First-principles data

Calculations on Ti4TaV3N4 in I4mm with SevenNet-0 (machine-learned potential) (remark: doubtful: the cell and its end members may not have kept one structure) yield an enthalpy of mixing ΔH_mix from the P4/nmm end members TiVN and TiTaN of 37.99 meV atom⁻¹.